First-principles data

Crystal & Symmetry & System & Method & Workfunction [eV] \\
\hline
Nb6C5 & Pmmm & (310) surface & r2SCAN meta-GGA & 3.75 \\